Calculations on the dissociation of adsorbed MoOF3 into adsorbed MoF3 and O on Mo(321) with harmonic transition-state theory on r2SCAN+rVV10//rev-vdW-DF2 (remark: the same calculation in rev-vdW-DF2 missed its lab check on barriers) yield a log10 of the rate constant of the forward reaction in s⁻¹ at 200 °C of 6.0, a log10 of the rate constant of the forward reaction in s⁻¹ at 300 °C of 7.3, a log10 of the rate constant of the forward reaction in s⁻¹ at 400 °C of 8.2 and a 300 °C reverse rate constant per site at unit coverages, log10(k/s⁻¹) of 4.6.
With harmonic transition-state theory on RPBE//rev-vdW-DF2, we obtain for the reaction Ru(EtCp)2* → Ru(cyclo[C(CHCH3)CHCHCHCH])(EtCp)* + H* on Ru(10-11) (remark: the reactant is unbound in this method, so this means little) a log10 of the rate constant of the forward reaction in s⁻¹ at 200 °C of 7.2, a log10 of the rate constant of the forward reaction in s⁻¹ at 300 °C of 8.2 and a log10 of the rate constant of the forward reaction in s⁻¹ at 400 °C of 8.9.